Compound & Case & Functional & Remark & Mo 3d5/2 binding energy (referenced to the Fermi level, calibrated to one measured line) [eV] & E$_B$(Mo 3d5/2) − E$_B$(substrate Mo 3d5/2) [eV] & Initial-state contribution to the Mo 3d5/2 core-level shift relative to the substrate peak [eV] & Final-state component of the Mo 3d5/2 CLS (referenced to the substrate line) [eV] \\
\hline
Mo(110), with half a layer of O in threefold hollows (2×1) & surface Mo atom (bonded to O and 10 Mo, and to Cl of the adsorbate; 1.1 Å below the adsorbate-free surface's top heavy atom) beside intact adsorbed AlMe2Cl, coverage 0.89 per nm² & r2SCAN ΔSCF on r2SCAN+rVV10 geometries & its lab check passed, but had no case like this; at best metastable, as a reacted form is lower & 228.19 & 0.29 & 0.43 & -0.14 \\